Simulation summary

According to vdW-DF2, CF3 adsorbed on bare Rh(111) (coverage 1.01 per nm², intact) has a shortest bond length between an C atom of the adsorbate and an Rh atom of the surface of 2.07 Å.